First-principles data

Task: estimate the PET-OMat-S+D3(BJ) (machine-learned potential) result for CdZn2Se2Te in P3m1.
Answer: Voigt–Reuss–Hill shear modulus 18.60 GPa, Hill-averaged Young's modulus 49.67 GPa, elastic modulus C11 75.78 GPa, elastic modulus C12 33.47 GPa, elastic modulus C13 34.40 GPa and elastic modulus C33 100.8 GPa

Task: estimate the HSE06 hybrid DFT result for In3AlSb3As in Cm.
Answer: density 5.309 g/cm^3, mean nearest-neighbour distance 2.628 Å, lattice parameter a 8.951 Å, length of lattice vector b 8.971 Å, unit-cell edge length c 7.730 Å and lattice parameter β (conventional cell) 125.1 degrees

Task: estimate the AM05 result for ordered Cs1.5Li0.5Mo0.5W0.5O4 in No. 156.
Answer: m_e* 2.86 m_e

Task: estimate the DFT (PBEsol) result for gamma′-Pt3Al (uniaxially strained by -2.25% along [111]).
Answer: minimum optical phonon frequency ω_min at the Γ point (imaginary modes negative) 98.60 1/cm

Task: estimate the r2SCAN meta-GGA result for RbSiH2 in C2 (+2% biaxial strain in the (100) plane).
Answer: strain energy 1.158 meV per atom and mean in-plane stress σ_∥ (positive = tensile) 0.381 GPa

Task: estimate the rVV10 result for Hf2ZrS3Se3 in No. 156 (at a pressure of 0.5 GPa).
Answer: volume per atom 24.0 Å3/atom

Q: What does r2SCAN meta-GGA give for TaWNb8 in No. 2?
A: The bulk elastic modulus is 188 GPa.

Task: estimate the r2SCAN meta-GGA result for CaHe2TiF6 in Fm-3m.
Answer: minimum optical phonon frequency ω_min at the Γ point (imaginary modes negative) 48.82 1/cm, average high-frequency dielectric constant 2.090, long-wavelength index of refraction (isotropic average) 1.446 and birefringence (n_e − n_o) 0.000